Simulation summary

Crystal	Symmetry	Case	Method	Electron affinity [eV]
AgHg₂BSe₄	I4̄, tetragonal	(100) facet, 14.4 Å thick	HSE06	5.07